With DFT (LDA), we obtain for Ti4TaNb2Al9 (space group Pmmm) a cell volume per atom of 15.6 Å^3/atom.
With PBE+D3(BJ), we obtain for W2MoPtTe8 (space group Pm) an E_form of -0.12 eV/atom.
With HSE06@PBE, we obtain for the (010) surface plane of ordered Ga0.8Al0.2As (space group Cm) (4.1 Å film) an electron affinity of 3.41 eV.
With MS2, we obtain for ordered ScAl0.5In0.5Si2O7 (space group C2) (remark: doubtful: it includes the strain energy of another functional's geometry) an E_form of -2.84 eV/atom.
Calculations on the (110) surface plane of ThGe2 (space group I41/amd) (7.1 Å film) with PET-MAD-S 1.6 (machine-learned potential) yield a surface energy γ of 0.82 J/m^2.
With PBE+D3(BJ), we obtain for a two-dimensional structure of monoclinic InSe (3 layers) a cleaving energy of 0.53 J/m^2.
With DFT (LDA), we obtain for antifluorite Ca2Si a cell volume per atom of 29.2 Å^3/atom.
Calculations on the (110) surface plane of B2 VFe (12.0 Å film) with DFT-PBEsol yield a surface energy γ of 2.64 J/m^2.